Simulation summary

Crystal, Space group, Theory, Result
Fe2CoPt, #160, PET-OMat-S (machine-learned potential), lowest optical phonon frequency at Γ (imaginary shown as negative) 52.94 cm^-1
Al5InP6, #157, RPBE, harmonic mean of the directional hole effective masses 0.399 m_0